DFT results

We ran r²SCAN on Mg₄IrPtIn₂(112̄0) surface (P6̄m2) (film thickness 4.6 Å) and found that its mean distance to the nearest neighbour is 2.707 Å, its distance between the film's outermost nuclei is 3.307 Å and its shortest distance between two atoms is 2.646 Å.
We ran GGA-PBEsol on Co₂PtPd(110) surface (P4/mmm) (film thickness 7.5 Å) and found that its magnetic moment is 1.18 μB per atom.
When a neutral Te-on-In antisite in Ni2InTe (Pbcm) (32-atom cell, from the pure elements) is calculated with optPBE-vdW (remark: doubtful: it includes the strain energy of another functional's geometry), the formation energy is -0.14 eV.
We ran PET-MAD-S 1.6+D3(BJ) (machine-learned potential) on As₅P (Aem2) (remark: doubtful: it relaxed to a cell whose proportions differ from the given one's by over 8%) and found that its shear modulus (Hill average) is 13.02 GPa, its Young's modulus (Hill average) is 33.49 GPa and its Poisson's ratio (Hill average) is 0.286.
When TaMo₁₅ (Pm3̄m) is calculated with SOGGA, the density of states within about 0.4 eV of the Fermi level is 0.610 states/eV per atom.
We ran HSEsol on the neutral Cu vacancy in Pt₂CuZn (R3̄m) (36-site supercell) and found that its density of states within about 0.4 eV of the Fermi level is 0.383 states/eV per atom.
When Bi substituting for In (site 2 of 2) in Sc9In3N2 (P-3m1) (1 in 6) is calculated with DFT-LDA, the density of states within about 0.4 eV of the Fermi level is 0.855 states/eV per atom.
We ran r²SCAN on CdGaAsS (R3m) and found that its volume is 23.9 Å³ per atom.